First-principles data

Crystal & System & Functional & Relative energy ΔE_LDA with respect to the trial's reported lower-energy structure [meV/atom] \\
\hline
rock-salt ZrN & compare: structure & LDA against the same structure relaxed again & 2 \\